{"compound": "TmNi4Cd", "space_group": "F-43m", "method": "r²SCAN", "⟨q_Bader⟩(Tm) [e]": 1.55, "⟨q_Bader⟩(Ni) [e]": -0.41, "⟨q_Bader⟩(Cd) [e]": 0.09}
{"compound": "BaNiPdGe2", "space_group": "I-4m2", "method": "r²SCAN", "⟨q_Bader⟩(Ba) [e]": 1.32, "⟨q_Bader⟩(Ni) [e]": -0.21, "⟨q_Bader⟩(Pd) [e]": -0.63, "⟨q_Bader⟩(Ge) [e]": -0.24}
{"compound": "clathrate-II RbNa2Ge17", "method": "r²SCAN", "⟨q_Bader⟩(Rb) [e]": 0.81, "⟨q_Bader⟩(Na) [e]": 0.83, "⟨q_Bader⟩(Ge) [e]": -0.15}
{"compound": "Cs2Cr2O7", "space_group": "C2/c", "method": "r²SCAN", "⟨q_Bader⟩(Cs) [e]": 0.92, "⟨q_Bader⟩(Cr) [e]": 2.17, "⟨q_Bader⟩(O) [e]": -0.89}
{"compound": "AgTa4Se6S2", "space_group": "C2/m", "method": "r²SCAN+rVV10", "⟨q_Bader⟩(Ag) [e]": 0.45, "⟨q_Bader⟩(Ta) [e]": 1.64, "⟨q_Bader⟩(Se) [e]": -0.85, "⟨q_Bader⟩(S) [e]": -0.97}
{"compound": "La2CoNi3Ge4", "space_group": "P-4m2", "method": "r²SCAN", "⟨q_Bader⟩(La) [e]": 1.54, "⟨q_Bader⟩(Co) [e]": -0.15, "⟨q_Bader⟩(Ni) [e]": -0.45, "⟨q_Bader⟩(Ge) [e]": -0.40}
{"compound": "Sr5Rh", "space_group": "Pmma", "method": "r²SCAN", "⟨q_Bader⟩(Sr) [e]": 0.58, "⟨q_Bader⟩(Rh) [e]": -2.72}
{"compound": "NiPd(BO3)2", "space_group": "R-3", "method": "r²SCAN+U", "⟨q_Bader⟩(Ni) [e]": 1.44, "⟨q_Bader⟩(Pd) [e]": 1.59, "⟨q_Bader⟩(B) [e]": 2.42, "⟨q_Bader⟩(O) [e]": -1.31}
{"compound": "Ca2PdAg3", "space_group": "Cm", "method": "r²SCAN", "⟨q_Bader⟩(Ca) [e]": 1.40, "⟨q_Bader⟩(Pd) [e]": -0.99, "⟨q_Bader⟩(Ag) [e]": -0.61}
{"compound": "C3H5N3O2", "space_group": "Pna21", "method": "r²SCAN+rVV10", "⟨q_Bader⟩(C) [e]": 1.44, "⟨q_Bader⟩(H) [e]": 0.28, "⟨q_Bader⟩(O) [e]": -1.27, "⟨q_Bader⟩(N) [e]": -1.05}
{"compound": "SmMn2O5", "space_group": "Pbam", "method": "r²SCAN+U", "⟨q_Bader⟩(Sm) [e]": 2.24, "⟨q_Bader⟩(Mn) [e]": 1.91, "⟨q_Bader⟩(O) [e]": -1.21}
{"compound": "AgCu2O4", "space_group": "I41/a", "method": "r²SCAN", "⟨q_Bader⟩(Ag) [e]": 1.17, "⟨q_Bader⟩(Cu) [e]": 1.21, "⟨q_Bader⟩(O) [e]": -0.90}